1. monoclinic zirconium dioxide (P2$_{1}$/c), H in an interstitial position next to Ta substituting for Zr, charge +1, spin 1/2, about C1 symmetry, nucleus: Zr with 7 O at 2.05 to 2.26 Å, 3.54 Å from the atom with the most spin: PBEsol on HSE06 geometries (remark: hardly checked against measurements for such a metal; this charge is never the stable one; the isotropic part is numerically unsure by about 3 MHz; the isotropic part lacks core polarization) isotropic ⁹¹Zr hyperfine coupling a -4.60 MHz